Simulation summary

| Formula | System | Functional | Remark | Adsorption energy (Cl taken from gaseous HCl minus ½ H2, negative if exothermic) [eV] |
|---|---|---|---|---|
| chlorine atom adsorbed on the (111) surface of rhodium | 1.8 Cl atoms per nm², energetically preferred site | RPBE on rescaled rev-vdW-DF2 geometries | the same calculation in rev-vdW-DF2 missed its lab check on pure metals | -0.80 |